SrAg2 (Imma), r2SCAN structure, axes a < b < c by r2SCAN → ballistic-limit conductance per cross-sectional area, current crossing the (111) plane 0.425 ×10¹⁵ S/m²
HCOOH(ads) → COOH(ads) + H(ads) on the Ni(111) surface by rev-vdW-DF2 → C-H bond length in the transition state (breaking bond) 1.33 angstrom, imaginary frequency of the transition state (magnitude, rigid slab) 338 cm-1, net Bader charge of the adsorbate at the transition state -0.32 e, ΔE_ZPE‡ for the forward reaction -0.12 eV
amorphous Al2O3 with 7.2×10¹⁴ OH/cm², reaction [C4H12NSi]* + Mo(cht)(CO)3 → [C4H12NSi]Mo(cht)(CO)2* + CO (Mo(cht)(CO)3 = tricarbonyl(cycloheptatriene)molybdenum) at a full inhibitor layer of bis(dimethylamino)dimethylsilane (bound by SiMe2(NMe2)2 + H* → SiC4H12N* + C2H7N; 1.8 per nm²), 1.11 nm² periodic slab model by optB88-vdW//r2SCAN+rVV10 (remark: not checked against measurements; a spectator ligand has slipped on or left its metal; an unconfirmed saddle; one patch of a glass that a learned potential made; the slab has a lower form) → apparent activation energy relative to the separated reactants 0.95 eV, activation barrier relative to the adsorbed state 1.81 eV
antiparallel (AP) bilayer SnS2 at 50% of the sliding displacement from AbC/AcB to AbC/BaC, strain: -4% biaxial, stacking order: bottom → top, anions: uppercase by rev-vdW-DF2 (remark: not checked against measurements; sensitive to the choice of valence shells) → energy difference relative to the AbC AcB stacking configuration 14.63 meV per unit cell, vertical distance between the nearest atomic planes of adjacent layers 3.133 angstrom
NH2 on hydroxylated m-HfO2(-111) (2.3 terminal OH, 2.3 bridging OH, 2.3 H2O per nm²), adsorbed as the whole molecule, 0.76 per square nanometre by rev-vdW-DF2//r2SCAN+rVV10 (remark: not checked against measurements) → adsorption energy E_ads (negative = exothermic) -1.06 eV
amorphous Si3N4 with surface densities of 4.3 NH2 and 4.3 NH per nm², reaction [C2H3O2]* + HfCp(NMe2)3 → NMe2* + [C2H3O2]Hf(C5H5)(NMe2)2 (HfCp(NMe2)3 = (cyclopentadienyl)tris(dimethylamido)hafnium) at a full inhibitor layer of acetic acid (bound by AcOH + NH2* → C2H3O2* + NH3; 4.3 per nm²), less one molecule per cell,, 10 Pa gas pressure, 1.16 nm² cell by transition-state theory on HSE06-D3(BJ)//r2SCAN+rVV10 (remark: not checked against measurements; from a constrained structure, not a true saddle; its edge-sharing tetrahedra may be unusually reactive; one patch of a glass that a learned potential made; the slab has a lower form; with estimated vibrations) → log10(k/s⁻¹) from the adsorbed state at 250 °C -6.7
the aqueous equilibrium [Ga(H2O)6]³⁺ + C5H7O2⁻ ⇌ [Ga(C5H7O2)(H2O)4]²⁺ + 2 H2O, ligand, in any protonation state: acetylacetonate by ωB97M-V/SMD//B3LYP-D4 with no outer waters (remark: this method missed its lab check; the method's mean absolute error on like measurements is 8.1 log units) → log K for binding at 25 °C 24.5, standard Gibbs energy of reaction (Δ_rG°) at 25 °C -139.8 kJ mol⁻¹
initially clean NiAl(110) after adsorption of 17.3 Br atoms per nm², reaction 1/2 Br2(g) → Br(surface), in-plane supercell area: 0.92 nm2 by RPBE//r2SCAN+rVV10 (remark: r2SCAN+rVV10 missed its lab check; a rebuilt layer, which a real surface needn't reach) → average reaction energy from zero to this coverage -0.82 eV, average reaction energy from 13.0 per nm² to this coverage -0.01 eV
In-Ga-O in the amorphous phase (In:Ga at. ratio 3:1), O atom (bonded to 4 In; 2.55 Å from the defect) at an O vacancy holding one H (charge +1; as H on metal; the missing O was bonded to 4 In; nearest metals In at 2.0 Å, In at 2.4 Å, In at 2.5 Å, In at 2.6 Å and In at 3.2 Å) by r2SCAN (remark: not checked against measurements; a learned potential made the glass; without the cell's charged background, about 0.2 eV higher per unit of positive charge; with the core hole its sign may differ) → initial-state O 1s binding energy relative to the average for oxygen in the defect-free film 0.55 eV, initial-state O 1s core-level binding energy shift relative to the same atom in the defect-free structure 0.14 eV
B2 TiFe, r²SCAN geometry by HSE06 + Boltzmann transport with a constant relaxation time (remark: the same calculation in r2SCAN missed its lab check on Hall coefficients for a constant mean free path) → 295 K ordinary Hall coeff. (low field, − for electrons, + for holes) 10.7 ×10⁻¹⁰ m³/C
dissociation of aqueous [Al(HSO4)(H2O)5]²⁺ into [Al(SO4)(H2O)5]⁺ and H⁺, ligand, in any protonation state: sulfate by PBE0-D3(BJ)/SMD//B3LYP-D4 with no outer waters and a literature proton hydration energy (remark: the same calculation in ωB97M-V/SMD missed its lab check; the method's mean absolute error on like measurements is 4.1 log units) → ionisation constant pKa at 25 °C -8.0
clean Ir(111) surface, C atom (in C8H13Pt; bonded to H and 2 C, and to Ir of the surface; one of 2 alike) of the adsorbed product of the step Pt(MeCp)Me3 → Pt(MeCp)Me2* + Me*, surface coverage 0.98 nm⁻² by RPBE ΔSCF on r2SCAN+rVV10 geometries (remark: its lab check passed, but had no case like this; the product may have lower forms) → C 1s XPS peak position on a Fermi-referenced binding-energy scale calibrated with one measured line 283.71 eV
clean (100)-oriented TiN surface, reaction [C6H3N3]H* + RuO4 → [C6H3N3]ORuO2(OH)* at a full inhibitor layer of benzotriazole (bound by benzotriazole → C6H4N3* + ½ H2; 5.0 per nm²), 1.78 nm² periodic slab model by rev-vdW-DF2//r2SCAN+rVV10 (remark: not checked against measurements; from a constrained structure, not a true saddle; the true top may be higher) → apparent activation energy relative to the separated reactants 0.04 eV
two-H O-vacancy complex in a-InGaZnO4 cooled at 3×10¹² K s⁻¹, site-averaged, Fermi level at the conduction band minimum (n-type limit), ½O2 and ½H2 references by HSE06 (remark: a learned potential made the glass; not checked against measurements) → formation energy in charge state +2 2.87 eV, formation energy in charge state 0 3.91 eV
gas-phase reaction RuCpEt(CO)2 + H2 → RuCpH(CO)2 + C2H6 by r2SCAN-D4//PBE0-D3(BJ) (remark: not checked against measurements; oxidative addition wasn't searched) → single-step enthalpy barrier at 298 K from separated reactants 180.7 kJ mol⁻¹
gallium-doped zinc blende AlN, 8.33 at.% on the cation sublattice, cell and ions relaxed to zero stress, single Al44Ga4N48 SQS cell by HSE06 on r2SCAN+rVV10 geometries (remark: not checked against measurements) → relative energy with respect to the wurtzite phase 47.3 meV per formula unit
reaction Hf(N(CH3)2)(NH)* + H* → Hf(NH)* + HN(CH3)2* on Hf/N-terminated HfN(100) by harmonic transition-state theory on optB88-vdW//rev-vdW-DF2 (remark: the same calculation in rev-vdW-DF2 missed its lab check on barriers; the program warned about an electronic state; the saddle is only one stage's, and another may be higher; DFT didn't follow the whole path) → log10 of the forward rate constant in site⁻¹ s⁻¹ at 200 °C and unit coverages -13.1, log10 of the forward rate constant in site⁻¹ s⁻¹ at 300 °C and unit coverages -8.3, log10 of the forward rate constant in site⁻¹ s⁻¹ at 400 °C and unit coverages -5.0, log10(k_rev/s⁻¹) at 300 °C, per site at unit coverages 7.0
gaseous cyclo[C(CH3)CH2CH2CHCHCH], 10 Pa in N2 carrier gas at 100 Pa by unimolecular rate theory on r2SCAN-D4//PBE0-D3(BJ) (remark: the same calculation in ωB97M-V missed its lab check on main-group rates; faster routes may be missing) → log10 of an upper bound on the total one-step unimolecular decomposition rate in s⁻¹ at 100 °C -23.1, log10 of an upper bound on the total one-step unimolecular decomposition rate in s⁻¹ at 200 °C -14.7, log10 of an upper bound on the total one-step unimolecular decomposition rate in s⁻¹ at 300 °C -9.2, log10 of an upper bound on the total one-step unimolecular decomposition rate in s⁻¹ at 400 °C -5.3, temperature at which the upper bound on the total single-step unimolecular decomposition rate constant reaches 0.01 s⁻¹ 515 °C
HfCp(NMe2)3 adsorbed on α-cristobalite SiO2(101) with 4.9 single silanols per nm², adsorbed as the whole molecule, 0.61 per square nanometre by RPBE-D3//r2SCAN+rVV10 (remark: the same calculation in r2SCAN+rVV10 missed its lab check) → adsorption energy E_ads (negative = exothermic) -1.01 eV
rutile TiO2, (111) film clamped to the lattice of IrO2, space group Cm, the ideal rutile cell's axes a ≤ b, single domain at 0 K and fixed strain by LDA (remark: the same calculation in r2SCAN+rVV10 missed its lab check; functionals disagree on whether it's polar; its symmetry isn't settled; undoped rutile TiO2 comes out much too soft) → out-of-plane differential permittivity averaged over fields from −1 to +1 MV/cm 214, out-of-plane induced polarization at 1 MV/cm (stiffer sense) 18.42 μC/cm2, volumetric energy storage density (ESD) at 1 MV/cm across the film thickness in the stiffer bias polarity 8.39 J/cm³
In-substituted wurtzite AlN (33.3% cation-site substitution), (0001) film, +2% biaxial strain, one Al32In16N48 SQS, single-domain by r2SCAN+rVV10 → clamped-ion term e33^(0) -0.50 C/m2, internal-strain part of the piezoelectric stress constant e33 2.16 C/m2, frozen-ion elastic constant C33 389 GPa
the gas-phase dissociative ionization e⁻ + Al(CF3)3 → Al(CF3)2 + CF3⁺ + 2 e⁻ by ωB97M-V//ωB97X-D3(BJ) (remark: not checked against measurements) → thermodynamic threshold (T = 0 K) 12.22 eV
anatase TiO2 with 3 Si for Ti in 8 formula units, one quasi-random cell, stress-free, space group P2, the ideal anatase cell's axes a ≤ b by r2SCAN+rVV10 (remark: not checked against measurements; includes local shifts around the defects) → average polar displacement of Ti along a 0.000 angstrom, mean Ti polar displacement ⟨u_b⟩ 0.000 angstrom, mean polar displacement Δ_Ti along c 0.000 angstrom, ionic dipole moment per unit volume from formal charges 0.1 μC/cm2
AlHI2* on Al/Co-terminated CoAl(110) by rev-vdW-DF2 (remark: this method missed its lab check on binding energies; an adsorbate has partly split; some starts fell apart, so it may be short-lived) → ΔG_ads (harmonic approximation, 200 °C, 10 Pa) -2.11 eV, ΔG_ads (harmonic approximation, 300 °C, 10 Pa) -1.84 eV, ΔG_ads (harmonic approximation, 400 °C, 10 Pa) -1.57 eV